YZr<sub>5</sub>In<sub>6</sub> (No. 71) by r2SCAN -> main component V<sub>zz</sub> of the EFG tensor at Y 2.41 ×10²¹ V/m², EFG asymmetry parameter η at the Y site 0.33